Formula, Space group, System, Method, Remark, Result
the product complex of the gas-phase protolysis RhClI2 + HI → RhI3 + HCl, -, singlet, PW6B95-D3(BJ)//ωB97X-D3(BJ), not checked against measurements; a ground state's spin is unsure, enthalpy at 298 K relative to the separated reactants -94.3 kJ/mol
clean β-Si3N4(0001) surface, -, "surface N atom (bonded to 3 Si; 0.4 Å below the adsorbate-free surface's top heavy atom; N-Si 1.72 to 1.90 Å; one of 2 alike) beside reacted SF6 (split into F2S (on N) and 4 × F (on Si)), at a coverage of 0.67/nm²", HSE06 ΔSCF on r²SCAN+rVV10 geometries, "its lab check passed, but had no case like this; the surface is metastable, as it has a lower form; other products may be lower", "core-level N 1s binding energy (from the vacuum level of the adsorbate-free surface, calibrated to one measured line) 402.46 eV; core-level N 1s binding-energy shift (relative to the substrate's own line) -0.20 eV"
cubic Y2O3, Ia-3, "N on O's site next to Si on Y's site, charge 0, on the Y site with 6 O at 2.25 to 2.33 Å, atom: Si with 3 O at 1.72 to 1.73 Å and 1 N at 1.74 Å, part of the defect", r²SCAN ΔSCF, such values missed their lab check; the frozen core may make Si's shifts 10 to 20% too large, core-level Si 2p binding-energy shift (relative to Si on Y's site at charge +1) -0.99 eV; initial-state part of the Si 2p shift (relative to Si on Y's site at charge +1) -0.73 eV; final-state (screening) part of the Si 2p shift (relative to Si on Y's site at charge +1) -0.26 eV
amorphous indium gallium zinc oxide with an atomic ratio of In:Ga:Zn = 2:3:1, -, "O atom (bonded to 2 Ga and 1 Zn; 3.05 Å from the defect) at an O vacancy holding two H (charge +2; as one H on metal and a hydroxyl; the missing O was bonded to 1 In, 2 Ga and 1 Zn; nearest metals Ga at 1.8 Å, Ga at 2.3 Å, In at 2.4 Å, Zn at 2.8 Å and Ga at 3.4 Å)", HSE06 on r²SCAN geometries, "such values missed their lab check; a learned potential made the glass; the sign means little, as η is near 1", quadrupole coupling C_Q of ¹⁷O 4.26 MHz
zinc-blende Si0.5Ge0.5, -, "Pd substitutional on Si (Pd_Si), +2 charge state in the ordered alloy", r²SCAN, such values missed their lab check; one k-point can split like atoms by about 0.3 eV, "initial-state Ge 2p binding-energy shift from the perfect crystal (mean over 3 atoms 2.4 Å from the defect's centre, the lower in value of 2 sorts there) 0.67 eV; initial-state Ge 2p binding-energy shift from the perfect crystal (one atom 2.4 Å from the defect's centre, the higher in value of 2 sorts there) 0.87 eV"
α-cristobalite SiO2(101) with 4.9 single silanols per nm², -, "reaction O-Al(OiPr)2* + H2O → O-Al(OH)(OiPr)* + iPrOH (co-reactant's ligand exchange; following O-H* + Al(OiPr)3 → O-Al(OiPr)2* + iPrOH; the grafted Al is bonded to one O and one OH of the surface), 1.63 nm² cell", r²SCAN+rVV10, -, length of the new Al-O bond in the product 1.69 Å; length of the new H-O bond in the product 0.99 Å
gaseous V(O)H2, -, name: dihydridooxovanadium, binary-encounter-Bethe (BEB) theory on Hartree-Fock orbitals with an ωB97M-V threshold, not checked against measurements; its ionization threshold is unsure, total electron-impact ionization cross section at 10 eV 0.0123 Å²; total electron-impact ionization cross section at 12 eV 0.109 Å²; total electron-impact ionization cross section at 15 eV 0.801 Å²; total electron-impact ionization cross section at 20 eV 2.21 Å²
wurtzite GaN, P63mc, "B on Ga's site next to Zn on Ga's site, charge 0, spin 1/2, about C1 symmetry", r²SCAN on HSE06 geometries, -, net spin on all the B atoms 0.00 electrons; net spin on all the Ga atoms -0.02 electrons; net spin on all the N atoms 1.02 electrons; net spin on all the Zn atoms 0.00 electrons
layer of N atoms adsorbed on the W(110) surface, -, 10.5 at./nm² of N, rev-vdW-DF2, this method missed its lab check on pure metals, "mean adsorption energy per N atom (N taken from gaseous NH3 minus 3/2 H2, negative if exothermic) -0.66 eV"
Si(OSiH3)(SiH3)2-H + H2O2 + HF reaction in water oxidizing the Si-H bond (cluster model of silicon's native oxide), -, "+3 explicit H2O, [preassociated etchant] = 1 M, stepwise oxidation", LC-ωPBE-D3(BJ)/SMD//B3LYP-D4, this method missed its lab check, "Gibbs energy of the reactant complex relative to the separated reactants (25 °C) 25.9 kJ/mol; Gibbs energy of the first transition state relative to the separated reactants (Si-O forms and 3 H transfers, 25 °C) 74.2 kJ/mol; Gibbs energy of the intermediate relative to the separated reactants (adduct, 25 °C) 74.0 kJ/mol; Gibbs energy of the second transition state relative to the separated reactants (H-O forms, Si-H breaks, O-O breaks and H transfer, 25 °C) 127.8 kJ/mol; Gibbs energy of the product complex relative to the separated reactants (25 °C) -422.8 kJ/mol"
gas-phase dissociative electron attachment e⁻ + LaEt3 → LaEt2⁻ (rearranged) + C2H5, -, -, B2GP-PLYP-D3(BJ)//ωB97X-D3(BJ), not checked against measurements, thermochemical threshold energy at 0 K 2.08 eV
monoclinic zirconia, -, "Se substitutional on O (Se_O), charge +3, spin 1/2, on the O site with 3 Zr at a mean 2.09 Å, about C1 symmetry, nucleus: O with 4 Zr at 2.11 to 2.33 Å, 3.07 Å from the atom with the most spin", HSE06, this charge is never the stable one, isotropic ¹⁷O hyperfine coupling a -4.41 MHz; axial ¹⁷O hyperfine coupling b (A∥ = a + 2b) -2.24 MHz; quadrupole coupling eQVzz/h of ¹⁷O -0.94 MHz; field-gradient asymmetry η 0.21; net spin on the atom (in its Voronoi cell) 0.017 electrons; net s spin on the atom (in its PAW sphere) 0.001 electrons
amorphous phase of InGaZnO4 (3 K/ps quench), -, "O atom (bonded to 4 In; 2.98 Å from the defect) at an O vacancy holding one H (charge -1; as H on metal; the missing O was bonded to 2 In and 1 Zn; nearest metals In at 1.8 Å, In at 1.9 Å, Zn at 2.2 Å, Ga at 3.3 Å and Zn at 3.5 Å)", LAK on r²SCAN geometries, "such values missed their lab check; a learned potential made the glass; it may ionize in a larger cell; metals trap two of the electrons, and in HSE06 such forms are almost never as stable as charge +1", quadrupole coupling C_Q of ¹⁷O 2.82 MHz
a-In-Zn-O (cation ratio In:Zn = 1:5), -, "Zn atom (with a share of the trapped electrons; neighbours O at 1.95 and 2.00 Å; nearest metal Zn at 2.37 Å; 4.43 Å from the defect) at interstitial H (charge -1; as a hydroxyl; nearest metals Zn at 2.4 Å, Zn at 2.5 Å, Zn at 2.7 Å, Zn at 2.8 Å and Zn at 2.8 Å)", LAK on r²SCAN geometries, "such values missed their lab check; a learned potential made the glass; it may ionize in a larger cell; metals trap two of the electrons, and in HSE06 such forms are almost never as stable as charge +1", quadrupole coupling C_Q of ⁶⁷Zn 42.5 MHz; field-gradient asymmetry η 0.40
zinc-blende GaAs, F-43m, "Ag on Ga's site, net spin 1 μB at charge -1 and 0 μB at charge -2", HSE06, "such barriers missed their lab check, and real ones can be far lower", classical capture barrier from the configuration-coordinate curves (electron capture at charge -1) 0.84 eV; Marcus capture barrier (electron capture at charge -1) 1.02 eV; Marcus capture barrier (hole capture at charge -2) 0.51 eV
gaseous TaF5(NHMe2), -, name: (dimethylamine)pentafluorotantalum, binary-encounter-Bethe (BEB) theory on G0W0 levels//ωB97X-D3(BJ), not checked against measurements, total electron-impact ionization cross section at 200 eV 15.4 Å²; total electron-impact ionization cross section at 500 eV 9.84 Å²; total electron-impact ionization cross section at 1000 eV 6.18 Å²
"Ca+Hf co-substituted Al0.75Sc0.25N in the zinc blende structure (cation site fractions: Ca 8.33%, Hf 8.33%)", -, "zero pressure, one Al28Sc12Hf4Ca4N48 SQS", r²SCAN, not checked against measurements, lattice constant a 4.614 Å
ordered In0.25Al0.75As, No. 215, "B substitutional on As (B_As), atomically ordered alloy", HSE06, not converged with the cell's size, transition level above valence band (0/-1) 0.44 eV; transition level below conduction band (0/-1) 1.71 eV; transition level above valence band (-1/-2) 0.71 eV; transition level below conduction band (-1/-2) 1.44 eV
MIM structure with a monoclinic HfO2(010) dielectric and TiN(001) electrodes, -, O atom (bonded to 2 Hf at 2.01 to 2.04 Å and 1 Ti at 2.14 Å; 3.0 Å from the defect's centre; 2.1 Å into the monoclinic HfO2(010) from the electrode's outer plane) at Al on Hf's site (3.3 Å into the monoclinic HfO2(010) from the electrode's outer plane) in a stack, r²SCAN ΔSCF, "atoms' shifts narrowly missed their lab check; one small model of the interface; the stack has a lower, rebuilt form; the shift's zero is unsure by a few tenths of an eV", core-level O 1s binding-energy shift (relative to the mean line 3 to 5.5 Å from the metal in the monoclinic HfO2(010) without the defect) -0.52 eV
titanium, No. 194, "bound vacancy–chlorine pair, chlorine uptake from gaseous Cl2 at a site bordered by 5 Ti, counting the cost of creating the vacancy", PBEsol on rescaled r²SCAN geometries, not checked against measurements, solution energy (without zero-point energy) 0.41 eV; solution energy (with zero-point energy from r2SCAN) 0.44 eV
pristine Mo(110) slab, -, "band of the antisymmetric C-H stretch of CH3 bonded to Mo and Si (2 modes per cell) at the reacting site after the step SiMe3(NMe2) → SiMe3* + NMe2*, supercell cross-section 1.1 nm²", PBEsol, not checked against measurements; the product may have lower forms, "infrared intensity (per cell, field normal to the surface) 0.0 km/mol"
CuAu-I ordered In0.5Ga0.5As, No. 115, "He at an interstitial site (He_i), ordered alloy, lowest-energy configuration along the migration path", PBEsol, a rival form or path lies close; not checked against measurements, lowest principal value of the elastic dipole (positive if it expands the crystal) (charge 0) 1.3 eV; middle principal value of the elastic dipole (positive if it expands the crystal) (charge 0) 1.5 eV; highest principal value of the elastic dipole (positive if it expands the crystal) (charge 0) 1.8 eV
HfN, Fm-3m, "Cl trapped at a vacancy of Hf, Cl next to 6 N and 4 Hf", RPBE on rescaled r²SCAN geometries, "not checked against measurements; the small cell strains the interstitial, raising its energy", "binding energy of interstitial Cl to the vacancy (positive if they attract, without zero-point energy) 3.56 eV; binding energy of interstitial Cl to the vacancy (positive if they attract, with zero-point energy from r2SCAN) 3.58 eV"
"antipolar orthorhombic (Pbca) ZrO2 doped with 12.5 cat.% Al, charge-compensated by oxygen vacancies on 3.12% of the O sites", -, "in-plane lattice fixed to the polar phase's (001) plane at -2% biaxial strain, most stable orientation of this phase, one Zr28Al4O62 special quasirandom structure", r²SCAN, not checked against measurements, shortest edge of the pseudocubic cell 4.936 Å; middle edge of the pseudocubic cell 5.162 Å; longest edge of the pseudocubic cell 5.206 Å
solid Re(C10H15)(CO)3 (C10H15 has SMILES CC1=C(C)CC(C)=C(C)[CH-]1), -, "molecular solid in P21/c, primitive cell of 4 formula units, assumed to pack like the corresponding manganese compound", PBE0-D4//rev-vdW-DF2, "the same calculation in rev-vdW-DF2 missed its lab check on differences between like compounds; melting and decomposition are ignored; this method overstates metal-organics' vapor pressures, on average over tenfold", log10 of the vapor pressure in Pa (25 °C) 1.3; log10 of the vapor pressure in Pa (75 °C) 3.3; log10 of the vapor pressure in Pa (125 °C) 4.9; sublimation temperature at a vapor pressure of 1 Torr 317 K
rock-salt titanium carbide, No. 225, Li substitutional on Ti (Li_Ti), PBEsol, not checked against measurements, change in formation energy at a hydrostatic volume change of -1.5% 10 meV; change in formation energy at a hydrostatic volume change of +1.5% -18 meV; change in formation energy at -2% biaxial strain in the (001) plane -30 meV; change in formation energy at +2% biaxial strain in the (001) plane -78 meV; change in formation energy at -1% strain under uniaxial stress along [100] -1 meV; change in formation energy at +1% strain under uniaxial stress along [100] -13 meV
atomic Cl adsorbate on the Si termination of NiSi2(111) after preadsorption of CO to a surface density of 7.8 per nm², -, cell cross-section 1.15 nm^2, rev-vdW-DF2, the layer rearranges into a lower form than its reference; an adsorbed state may be short-lived; the layer has a lower arrangement that the search missed; the layer is metastable, shortest bond from adsorbate Cl to surface Si 2.12 Å
rutile germanium dioxide, -, "Co_i migration, path: the lowest for long-range travel along one line, charge +3", r²SCAN, a change of spin could lower the barrier; a rival form or path lies close; not checked against measurements, lowest principal value of the saddle's elastic dipole less the ground state's orientation average (positive if it expands the crystal) -22.4 eV; middle principal value of the saddle's elastic dipole less the ground state's orientation average (positive if it expands the crystal) 5.6 eV; highest principal value of the saddle's elastic dipole less the ground state's orientation average (positive if it expands the crystal) 33.3 eV
4-atom niobium cluster supported on hydroxylated α-Al2O3(0001) bearing 15.3 bridging OH per square nanometre, -, no reaction with the surface, rev-vdW-DF2, the same calculation in r2SCAN+rVV10 missed its lab check; may include a change of the surface itself; rests on an intact structure that is metastable against reacting with the surface, energy of the heaped or upright form less the flat-lying form -0.20 eV
bare Ir(111), -, "surface Ir atom (bonded to 9 Ir, and to Mo of the adsorbate; 0.1 Å above the adsorbate-free surface's top heavy atom) beside the adsorbed product of the step MoO2Cl2 → MoOCl2* + O*, coverage 0.98 per nm²", r²SCAN on r²SCAN+rVV10 geometries, the product may have lower forms, "Bader charge of Ir (ground state) -0.26 e; Bader charge of Ir (with the core hole, counting its charge) -0.40 e"
rutile SnO2, P42/mnm, "N on O's site, net spin 1 μB at charge +4 and 2 μB at charge +3, in a metastable form at charge +4", HSE06, "it has rearranged away from the named sites; the same atoms are lower as another defect; one charge is never the lowest (negative U); an unsure charge correction; one vibration describes it poorly; from an extrapolated curve; such barriers missed their lab check, and real ones can be far lower", classical capture barrier from the configuration-coordinate curves (electron capture at charge +4) 0.52 eV; Marcus capture barrier (electron capture at charge +4) 0.11 eV; Marcus capture barrier (hole capture at charge +3) 0.40 eV
C, Fd-3m, "Li on C's site, net spin 2 μB at charge +1 and 3 μB at charge 0", HSE06, the spin is unsure; such values missed their lab check, emission width at 0 K (electron capture at charge +1) 0.15 eV; emission width at 0 K (hole capture at charge 0) 0.15 eV